DFT results

crystal	space group	case	functional	remark	magnetization M [μB/atom]
NbGe	-	(001) slab, thickness ≈ 10 Å, Mn substituted for the outermost Nb	HSE06 hybrid DFT	-	0.5
RbNiBr3	P63/mmc	(11-20) surface, 7.2 Å film	DFT (PBEsol)	not the ground state	0.4